Simulation summary

At the r2SCAN level, Ca2Pd6Te [C2/m] shows a real part of the dielectric constant at a wavelength of 633 nm of -1.4 and a dielectric loss factor ε″ at 633 nm wavelength of 13.
According to r2SCAN shifted to the HSE06 gap, Zn4V2O9 [P21] has a long-wavelength refractive index of 2.06, a high-frequency dielectric constant of 4.23, a n(589 nm) of 2.12, an optical anisotropy Δn in the long-wavelength limit of 0.054, a birefringence Δn at 589 nm of 0.063 and an Abbe coefficient of 23.
At the r2SCAN level, NbRhZn2 [Pmmn] shows an E_f of -0.31 eV atom⁻¹.
According to r2SCAN, MoRhPt [Imm2] has an elastic stiffness constant C44 of 198 GPa, an elastic stiffness constant C55 of 95.9 GPa and an elastic stiffness constant C66 of 187 GPa.
At the r2SCAN+rVV10 level, C14H16BrNO4 [P2_1] shows a n(N 2p) per atom summed over filled states of 3.4, an occupied N 2p band centre relative to the VBM of -6.48 eV, a n(Br 4p) per atom summed over filled states of 5.0 and an occupied Br 4p band centre relative to the VBM of -2.86 eV.
At the r2SCAN level, Co2ZnGe2 [Pmma] shows an E_f of -0.02 eV atom⁻¹.
At the r2SCAN level, NaSi3BO8 [P-1] shows an elastic stiffness constant C45 of 0.0 GPa, an elastic stiffness constant C46 of 7.7 GPa and an elastic stiffness constant C56 of -4.1 GPa.
At the r2SCAN level, DyCuPb [P6_3mc] shows an average partial charge on dysprosium by Bader partitioning of 1.52 e, an average partial charge on copper by Bader partitioning of -0.52 e and an average partial charge on lead by Bader partitioning of -1.00 e.